Computed values

According to r2SCAN+rVV10 with HSE06 band edges, Ni(111) on BeAl2O4(101) (olivine structure) has an electron barrier of 4.73 eV.